Computed values

Within HSE06 (VASP, on relaxed structures, arrangements: 3), the Si⁰–Si³⁺–O pathway for silicon migration in model A of the Si(001)–SiO2 interface (case 1: r_Si–Si = 2.39 Å, θ_Si–O–Si = 118°) is found to have a formation energy referenced to the atom in crystalline Si of 3.58 eV.